Simulation summary

We ran r2SCAN on amorphous indium zinc oxide (In:Zn = 1:5 in atomic ratio) with interstitial hydrogen (charge state -1, H bonded to In (1.81 Å) and Zn (1.81 Å), closest O 2.54 Å away from H) (remark: a learned potential made the glass; this method's wavenumbers just missed their lab check) and found that its highest harmonic vibrational frequency of H is 1686 cm-1 and its Bader charge of H is -0.44 e.
We ran r2SCAN on H_i in a-In-Ga-Sn-O (In:Ga:Sn = 4:1:1) (q = -1, H–Sn = 1.81 Å, nearest O at 2.49 Å from H) (remark: a learned potential made the glass; this method's wavenumbers just missed their lab check) and found that its highest harmonic vibrational frequency of H is 1508 cm-1 and its Bader charge of H is -0.44 e.
We ran r2SCAN on interstitial H in amorphous In-Ga oxide (In:Ga = 1:2) (charge -1, with H bonded to Ga at 1.80 Å, In at 1.96 Å, In at 2.10 Å, and 2.40 Å from the nearest O) (remark: a learned potential made the glass; this method's wavenumbers just missed their lab check) and found that its highest harmonic vibrational frequency of H is 1430 cm-1 and its Bader charge of H is -0.49 e.
We ran r2SCAN on H_i in a-In-Ga-Zn-O (In:Ga:Zn = 3:2:1) (charge state -1, H bonded to Zn (1.81 Å) and In (1.88 Å), closest O 2.38 Å away from H) (remark: a learned potential made the glass; this method's wavenumbers just missed their lab check) and found that its highest harmonic vibrational frequency of H is 1410 cm-1 and its Bader charge of H is -0.42 e.
We ran r2SCAN on H_O (one H on an O site) in amorphous In-Ga-Zn oxide with In:Ga:Zn = 1:3:6 (defect charge -1, H bridging two Zn at 1.61 and 1.80 Å, H to nearest O 2.60 Å) (remark: a learned potential made the glass; this method's wavenumbers just missed their lab check) and found that its highest harmonic vibrational frequency of H is 1578 cm-1 and its Bader charge of H is -0.43 e.
When an O vacancy holding one H in amorphous In-Ga-Zn oxide (In:Ga:Zn = 2:1:2) (charge +1, with H bonded to In at 1.83 Å, In at 2.10 Å, and 2.75 Å from the nearest O) is calculated with r2SCAN (remark: a learned potential made the glass; this method's wavenumbers just missed their lab check), the highest harmonic vibrational frequency of H is 1467 cm-1 and the Bader charge of H is -0.46 e.
When H_i in a-In-Ga-Zn-O (In:Ga:Zn = 2:2:1) (charge state -1, H bonded to Zn (1.76 Å) and In (1.83 Å), closest O 2.23 Å away from H) is calculated with r2SCAN (remark: a learned potential made the glass; this method's wavenumbers just missed their lab check), the highest harmonic vibrational frequency of H is 1594 cm-1 and the Bader charge of H is -0.44 e.
When the V_O+H complex in a-InSnO with In:Sn = 9:1 (defect charge +1, H bridging two In at 1.94 and 2.26 Å, H to nearest O 2.61 Å) is calculated with r2SCAN (remark: a learned potential made the glass; this method's wavenumbers just missed their lab check), the highest harmonic vibrational frequency of H is 1148 cm-1 and the Bader charge of H is -0.50 e.
When H_i in a-In-Ga-Zn-O (In:Ga:Zn = 3:1:1) (charge state -1, H bonded to Zn (1.61 Å) and In (1.86 Å), closest O 2.13 Å away from H) is calculated with r2SCAN (remark: a learned potential made the glass; this method's wavenumbers just missed their lab check), the highest harmonic vibrational frequency of H is 1673 cm-1 and the Bader charge of H is -0.37 e.
We ran r2SCAN on an O vacancy holding one H in amorphous In-Ga-Zn oxide (In:Ga:Zn = 1:1:4) (charge +1, with H bonded to Zn at 1.70 Å, Zn at 1.79 Å, and 2.73 Å from the nearest O) (remark: a learned potential made the glass; this method's wavenumbers just missed their lab check) and found that its highest harmonic vibrational frequency of H is 1295 cm-1 and its Bader charge of H is -0.45 e.
When an O vacancy holding one H in amorphous In-Ga-Zn oxide (In:Ga:Zn = 1:4:1) (charge +1, with H bonded to Ga at 1.70 Å, Ga at 1.70 Å, and 2.69 Å from the nearest O) is calculated with r2SCAN (remark: a learned potential made the glass; this method's wavenumbers just missed their lab check), the highest harmonic vibrational frequency of H is 1658 cm-1 and the Bader charge of H is -0.46 e.
We ran r2SCAN on H_i in a-In-Ga-Zn-O (In:Ga:Zn = 2:3:1) (defect charge -1, H bridging two Ga at 1.62 and 1.94 Å, H to nearest O 2.53 Å) (remark: a learned potential made the glass; this method's wavenumbers just missed their lab check) and found that its highest harmonic vibrational frequency of H is 1712 cm-1 and its Bader charge of H is -0.48 e.
We ran r2SCAN on H_i in amorphous InGaZnO₄ (defect charge -1, H bridging two Zn at 1.67 and 1.68 Å, H to nearest O 2.61 Å) (remark: a learned potential made the glass; this method's wavenumbers just missed their lab check) and found that its highest harmonic vibrational frequency of H is 1642 cm-1 and its Bader charge of H is -0.45 e.
We ran r2SCAN on H_i in a-In-Ga-Zn-O (In:Ga:Zn = 1:2:1) (q = -1, H–Ga = 1.54 Å, nearest O at 2.48 Å from H) (remark: a learned potential made the glass; this method's wavenumbers just missed their lab check) and found that its highest harmonic vibrational frequency of H is 2050 cm-1 and its Bader charge of H is -0.39 e.
When amorphous indium zinc oxide (In:Zn = 1:1 in atomic ratio) with interstitial hydrogen (net charge -1, bond lengths: H-Zn 1.64 Å, H-In 2.09/2.31 Å, closest H-O contact: 2.36 Å) is calculated with r2SCAN (remark: a learned potential made the glass; this method's wavenumbers just missed their lab check), the highest harmonic vibrational frequency of H is 1487 cm-1 and the Bader charge of H is -0.44 e.
When H_O (one H on an O site) in amorphous In-Ga-Zn oxide with In:Ga:Zn = 5:1:6 (+1 charge state, H coordinated to two In (1.77, 2.05 Å) and one Zn (2.22 Å), nearest O 2.45 Å from H) is calculated with r2SCAN (remark: a learned potential made the glass; this method's wavenumbers just missed their lab check), the highest harmonic vibrational frequency of H is 1664 cm-1 and the Bader charge of H is -0.43 e.